We ran r2SCAN on Ge1 In4 Se8 Sn1 (space group R3m, no. 160) and found that its density of states within about 0.4 eV of the Fermi level is 0.228 states/eV per atom.

We ran r2SCAN on Ag1 Ba1 Bi1 (space group P-6m2, no. 187) (remark: doubtful) and found that its density of states within about 0.4 eV of the Fermi level is 0.153 states/eV per atom.

We ran PBEsol on a neutral indium-on-copper antisite (In_Cu) (site 2 of 2) in ordered Cu3In0.5Ga0.5 (space group P-6m2, no. 187) (24-atom host supercell) and found that its density of states within about 0.4 eV of the Fermi level is 0.299 states/eV per atom.

We ran r2SCAN+SOC on a neutral palladium-on-platinum antisite (Pd_Pt) in Cu3 Pd3 Pt1 (space group R-3, no. 148) (28-atom host supercell) and found that its density of states within about 0.4 eV of the Fermi level is 0.845 states/eV per atom.